Computed values

According to DFT-LDA, NbO2 in C2/m (remark: doubtful: it includes the strain energy of another functional's geometry) has a total energy with respect to the I41/a structure of 60.83 meV per atom.